{"formula": "Co4 Ge4 Nb1 Ti2", "sg": "Immm", "case": "+0.75% equibiaxial strain in (010)", "xc": "DFT-LDA", "electronic DOS in a window of about ±0.4 eV centered on the Fermi energy [states/eV per atom]": 0.792}
{"formula": "Al3 Ir2 Rh4 Sn3", "sg": "Pmmm", "xc": "hybrid DFT (HSE06)", "electronic DOS in a window of about ±0.4 eV centered on the Fermi energy [states/eV per atom]": 0.260}
{"formula": "Hf6SnBi2", "sg": "P-62c", "xc": "hybrid DFT (HSE06)", "electronic DOS in a window of about ±0.4 eV centered on the Fermi energy [states/eV per atom]": 0.421}
{"formula": "C14H4Te12", "sg": "P-1", "case": "P = 1.5 GPa", "xc": "rVV10", "electronic DOS in a window of about ±0.4 eV centered on the Fermi energy [states/eV per atom]": 0.121}
{"formula": "Ni2In-type Mn2Sn", "case": "spin polarisation off", "xc": "DFT-LDA", "electronic DOS in a window of about ±0.4 eV centered on the Fermi energy [states/eV per atom]": 2.181}
{"formula": "Al6 Nb1 Ti1", "sg": "Cmme", "case": "P = 4 GPa", "xc": "DFT (PBEsol)", "electronic DOS in a window of about ±0.4 eV centered on the Fermi energy [states/eV per atom]": 0.305}
{"formula": "S2 Se6 Sn3 Ta1", "sg": "P3m1", "xc": "vdW-DF2", "electronic DOS in a window of about ±0.4 eV centered on the Fermi energy [states/eV per atom]": 0.229}
{"formula": "Mg1 Mn1 Ru2", "sg": "R-3m", "case": "(0001) biaxial strain, ε_∥ = +3%, ε_⊥ = 0", "xc": "BEEF-vdW", "electronic DOS in a window of about ±0.4 eV centered on the Fermi energy [states/eV per atom]": 1.132, "maximum local spin moment [μ_B]": 2.654}
{"formula": "Ge3 Sc2 Se3 Te3", "sg": "R3m", "case": "+1.2% equibiaxial strain in (0001)", "xc": "r²SCAN+rVV10", "electronic DOS in a window of about ±0.4 eV centered on the Fermi energy [states/eV per atom]": 0.221, "energy relative to the unstrained structure [meV/atom]": 2.237, "half-trace of the in-plane stress tensor (compression negative) [GPa]": 1.141}
{"formula": "Mg2 O3 Pd1", "sg": "Immm", "xc": "DFT (r2SCAN)", "remark": "doubtful: a missing or small moment may come from starting with too little spin, or none", "electronic DOS in a window of about ±0.4 eV centered on the Fermi energy [states/eV per atom]": 0.477}
{"formula": "Al7 Co2 Nb2 Ta1", "sg": "Cm", "case": "-1.5% strain applied along the [010] axis", "xc": "DFT (PBEsol)", "electronic DOS in a window of about ±0.4 eV centered on the Fermi energy [states/eV per atom]": 0.664, "energy relative to the unstrained structure [meV/atom]": 3.334, "uniaxial stress (+ tensile, − compressive) [GPa]": -4.705}
{"formula": "Ba1 Cu1 I1 O6", "sg": "P312", "xc": "DFT (PBEsol)", "electronic DOS in a window of about ±0.4 eV centered on the Fermi energy [states/eV per atom]": 0.542}